| Crystal | Space group | Case | Method | Remark | Result | experiment |
|---|---|---|---|---|---|---|
| GaAl2Sb3 | Imm2 | +2% uniaxial strain along [010], other dimensions held | HSE06@PBE | - | computed VBM–CBM gap 1.13 eV | - |
| TiSeTe | - | 2D sheet, uniaxial strain of +2% parallel to the shortest primitive vector | rSCAN | doubtful | WF 5.18 eV | - |
| LuTaO4 | Pmn21, #31 | - | PBEsol | without LO-TO splitting | highest optical phonon frequency at Γ 962 cm^-1 | - |
| FePd6In | P4/mmm, #123 | at the lattice parameters of FePd6Au | LDA | - | density of states within about 0.2 eV of the Fermi energy 0.796 states/eV per atom; spin polarization near the Fermi level -16.43 %; largest local magnetic moment (spin contribution) 3.159 Bohr magnetons | - |
| GePbCSn | P3m1, #156 | under biaxial strain of +3% in the (0001) plane | PBEsol | - | atomic volume 24.2 Å^3/atom | - |
| Al2InGaS6 | R3, #146 | - | LDA | - | computed smallest direct gap 1.847 eV | - |
| Tl2ZnZrS4 | C2/m | +3% biaxial strain in the (001) plane, other dimensions held | PBE | - | computed VBM–CBM gap 0.96 eV | - |
| Hf2TiSe6 | R-3 | - | vdW-DF | doubtful | density of states within about 0.2 eV of the Fermi energy 0.094 states/eV per atom | - |
| NaCl-type ScBi | - | - | RPBE | - | density of states within about 0.2 eV of the Fermi energy 0.195 states/eV per atom; Fermi-surface average of v_F 5.851 10⁵ m/s | - |
| wurtzite CdTe | - | under biaxial strain of +1% in the (11-20) plane | bond-order (force field) | - | strain energy 1.334 meV atom⁻¹; mean in-plane stress σ_∥ (positive = tensile) 0.625 GPa | - |
| PrOBr | P4/nmm, #129 | at the lattice parameters of PrOCl | PBE | - | net magnetization 0.67 μB per atom | - |
| Fe2SbTe | P-6m2, #187 | - | HSE06 | - | net magnetization 1.12 μB per atom | - |
| HfNb2N3 | P-3m1 | - | PET-MAD-S 1.6 (machine-learned potential) | - | atomic volume 11.1 Å^3/atom | - |
| B3 AgBr | - | (001) in-plane biaxial strain of +1.5%, no out-of-plane cell relaxation | PBE | - | computed smallest direct gap 1.146 eV | unstrained AgBr (phase not stated): smallest direct gap = 4.44 eV (4.2 K, exciton peak plus binding energy, optical absorption) |
| IrNiSi | P63/mmc, #194 | - | PET-OMat-S (machine-learned potential) | - | atomic volume 12.3 Å^3/atom | - |
| W2Ti2Si3Ge | Pmm2, #25 | - | SCAN | - | density of states within about 0.2 eV of the Fermi energy 0.357 states/eV per atom | - |
| NaTl-type LiGa | - | - | RPBE | doubtful | density of states within about 0.2 eV of the Fermi energy 0.167 states/eV per atom | - |
| GeSb2S4 | R-3m, #166 | at the lattice parameters of GeSb2Se4 | LDA | - | computed VBM–CBM gap 0.00 eV | - |
| fluorite-type BaCl2 | - | - | PBE+D3(BJ) | - | E_form -2.75 eV/atom | BaCl2 (Pnma): formation enthalpy = -860 kJ/mol (standard enthalpy, from Born-Haber cycle data) |
| ordered Sn0.5Ge0.5 | R-3m, #166 | - | rSCAN | - | density of states within about 0.2 eV of the Fermi energy 0.160 states/eV per atom | - |
| AlOCl | P2/c, #13 | at the lattice parameters of FeOCl | LDA | - | CBM effective mass 0.37 m0 | - |
| Hf3Ti5N8 | P-4m2 | - | SevenNet-l3i5 (machine-learned potential) | - | atomic volume 10.5 Å^3/atom | - |
| GaAlNSb | P3m1 | - | PBEsol | - | E_form 0.03 eV/atom | - |
| MoReSe4 | R3m | on the lattice of MoReS4 | LDA | - | computed VBM–CBM gap 0.00 eV | - |